First-principles data

* BaMnSe3 (C2/c): r²SCAN Néel temperature TN 81 K, TMF 125 K, ΘCW -106 K, width of the magnon spectrum 25 meV, spin-wave velocity along the slowest direction 4.2 km s⁻¹